Simulation summary

When the gas-phase reaction MoO2Br2 + Si(CH3)(OSiH3)3 → MoO(OSi(OSiH3)3)(CH3)Br2 (second reactant: a molecular model of a methyl; surface modeled: a low-k organosilicate) is calculated with transition-state theory with Eckart tunneling on ωB97M-V//ωB97X-D3(BJ) (ωB97X-V for some structures) (remark: not checked against measurements; another of the model's groups binds in the highest saddle, which may lie too low), the log10 of the per-collision reaction probability at 100 °C in the high-pressure limit is -26.5, the log10 of the per-collision reaction probability at 200 °C in the high-pressure limit is -22.5, the log10 of the per-collision reaction probability at 300 °C in the high-pressure limit is -19.9 and the log10 of the per-collision reaction probability at 400 °C in the high-pressure limit is -18.0.
We ran transition-state theory on rev-vdW-DF2//r2SCAN+rVV10 on the reaction MoCl5 → MoCl4* + Cl* at a full inhibitor layer of (dimethylamino)trimethylsilane (bound by SiMe3(NMe2) → SiC5H14N* + ½ H2; 2.0 per nm²), less one molecule per cell, on bare Mo(110) surface (1.54 nm² cell, gas at 10 Pa) (remark: not checked against measurements; an upper limit; with estimated vibrations) and found that its log10 of the reactive sticking probability at 400 °C is 0.0.
We ran transition-state theory on optB88-vdW//r2SCAN+rVV10 on the reaction [C4H9S]* + Mo(MeCp)(CO)2(NO) → [C4H9S]Mo(MeCp)(CO)(NO)* + CO (Mo(MeCp)(CO)2(NO) = dicarbonyl(methylcyclopentadienyl)(nitrosyl)molybdenum) at a full inhibitor layer of butanethiol (bound by BuSH → C4H9S* + ½ H2; 5.6 per nm²) on bare TiN(100) surface (1.78 nm² cell, gas at 10 Pa) (remark: not checked against measurements; from a constrained structure, not a true saddle; the reference layer relaxed to a lower form; with estimated vibrations) and found that its log10 of the reactive sticking probability at 250 °C is -44.8.
When the gas-phase silylation Nb(CH3)3Cl2 + Si2H6 → Nb(SiH3)(CH3)3Cl + SiH3Cl is calculated with transition-state theory with Eckart tunneling on ωB97M-V//ωB97X-D3(BJ) (remark: not checked against measurements), the log10 of the per-collision reaction probability at 100 °C in the high-pressure limit is -29.9, the log10 of the per-collision reaction probability at 200 °C in the high-pressure limit is -24.9, the log10 of the per-collision reaction probability at 300 °C in the high-pressure limit is -21.6 and the log10 of the per-collision reaction probability at 400 °C in the high-pressure limit is -19.3.
When the gas-phase ligand exchange SiCl4 + Al(CH3)3 → SiCl3CH3 + Al(CH3)2Cl is calculated with transition-state theory with Eckart tunneling on ωB97M-V//ωB97X-D3(BJ) (remark: not checked against measurements), the log10 of the per-collision reaction probability at 100 °C in the high-pressure limit is -16.3, the log10 of the per-collision reaction probability at 200 °C in the high-pressure limit is -14.0, the log10 of the per-collision reaction probability at 300 °C in the high-pressure limit is -12.5 and the log10 of the per-collision reaction probability at 400 °C in the high-pressure limit is -11.5.
We ran transition-state theory with Eckart tunneling on ωB97M-V//ωB97X-D3(BJ) on gas-phase CH3OH activation by Ru(CO)4 through oxidative addition to yield RuH(CH3O)(CO)4 (remark: this method missed its lab check on rates; may be far slower at low pressure) and found that its log10 of the per-collision reaction probability at 100 °C in the high-pressure limit is -13.7, its log10 of the per-collision reaction probability at 200 °C in the high-pressure limit is -12.1, its log10 of the per-collision reaction probability at 300 °C in the high-pressure limit is -10.9 and its log10 of the per-collision reaction probability at 400 °C in the high-pressure limit is -10.0.
We ran transition-state theory with Eckart tunneling on ωB97M-V//ωB97X-D3(BJ) on the gas-phase protolysis MoO2Br2 + HN(CH3)2 → MoO2(N(CH3)2)Br + HBr (remark: this method missed its lab check on rates) and found that its log10 of the per-collision reaction probability at 100 °C in the high-pressure limit is -10.6, its log10 of the per-collision reaction probability at 200 °C in the high-pressure limit is -9.5, its log10 of the per-collision reaction probability at 300 °C in the high-pressure limit is -8.7 and its log10 of the per-collision reaction probability at 400 °C in the high-pressure limit is -8.2.
When gas-phase H2 activation by Ni(CO)3 through oxidative addition to yield NiH2(CO)3 is calculated with transition-state theory with Eckart tunneling on ωB97M-V//ωB97X-D3(BJ) (remark: this method missed its lab check on rates; may be far slower at low pressure), the log10 of the per-collision reaction probability at 100 °C in the high-pressure limit is -25.0, the log10 of the per-collision reaction probability at 200 °C in the high-pressure limit is -20.4, the log10 of the per-collision reaction probability at 300 °C in the high-pressure limit is -17.4 and the log10 of the per-collision reaction probability at 400 °C in the high-pressure limit is -15.2.